At the SevenNet-l3i5 (machine-learned potential) level, Ca2TiMnO6 (space group P4/mmm) (at 12 GPa) (remark: not the ground state) shows an atomic volume of 10.7 A^3/atom.
According to PBEsol+D3(BJ), Zn3HgSe2Te2 (space group P3m1) ((0001) in-plane biaxial strain of -3%) has an atomic volume of 25.6 A^3/atom.
At the DFT (PBEsol) level, HfZrN2 (space group P4/mmm) (+2% biaxial strain in the (001) plane) shows an atomic volume of 12.0 A^3/atom.
According to DFT (PBE), Na2TaNbO6 (space group P4/m) has an atomic volume of 12.2 A^3/atom.
At the SevenNet-l3i5+D3(BJ) (machine-learned potential) level, MgCdZn4O6 (space group Cm) (-2.4% uniaxial strain along [010]) shows an atomic volume of 12.7 A^3/atom.
At the PET-OMat-S (machine-learned potential) level, Pt6GeSi2 (space group P-62m) ((0001) in-plane biaxial strain of +2%) shows an atomic volume of 15.4 A^3/atom.
According to r2SCAN meta-GGA, elpasolite InNaRb2F6 has an atomic volume of 16.2 A^3/atom.
According to SevenNet-0 (machine-learned potential), NbHfPb2O6 (space group P4/mmm) (-1% [100] uniaxial strain) has an atomic volume of 14.1 A^3/atom.